Computed values

r2SCAN run on Hf6Co5Ru (Immm) finished: ρλ along the worst axis = 21.3 ×10⁻¹⁶ Ω m², degree of transport spin polarisation = 43 %